Calculated properties

Task: estimate the SOGGA result for a (100) film of MgRb2HF3 (approximately 10 Å in thickness, {100}-oriented with respect to the parent tetragonal axes).
Answer: VBM depth below vacuum 4.53 eV